Computed values

1. intermetallic Zr<sub>2</sub>WAg (P4/mmm, tetragonal): N12 (remark: without LO-TO splitting) highest zone-center phonon frequency 220 cm-1
2. intermetallic Ag<sub>7</sub>Cu (C2/m, monoclinic): EAM (force field) (remark: without LO-TO splitting) highest zone-center phonon frequency 182 cm-1
3. intermetallic V<sub>3</sub>WFe<sub>2</sub> (P4/mmm, tetragonal): MACE-MPA-0 (machine-learned potential) (remark: without LO-TO splitting) highest zone-center phonon frequency 295 cm-1
4. intermetallic MnPt<sub>4</sub>Ni<sub>3</sub> (I4/mmm, tetragonal): PET-OMat-S (machine-learned potential) (remark: without LO-TO splitting) highest zone-center phonon frequency 248 cm-1